Calculated properties

Crystal; Symmetry; System; Method; Remark; Highest zone-center phonon frequency [cm⁻¹]
ZrNF (zirconium nitride fluoride); F-43m, #216; uniaxially strained by -1% along [001]; DFT-PBEsol; without LO-TO splitting; 538
Mg5ZnO6; P2/m, #10; uniaxially strained by -2.4% along [001]; DFT-PBE; without LO-TO splitting; 623